orthorhombic Rh$_3$Si$_5$Y$_2$ (#72) by DFT-r2SCAN => Y 4d contribution to N(E$_F$) in states per eV per Y atom 0.48, Rh 4d contribution to N(E$_F$) in states per eV per Rh atom 0.39, Si 3p contribution to N(E$_F$) in states per eV per Si atom 0.26
tetragonal IrMn$_2$Ni (#119) by DFT-r2SCAN => Mn 3d contribution to N(E$_F$) in states per eV per Mn atom 0.27, Ni 3d contribution to N(E$_F$) in states per eV per Ni atom 0.72, Ir 5d contribution to N(E$_F$) in states per eV per Ir atom 0.49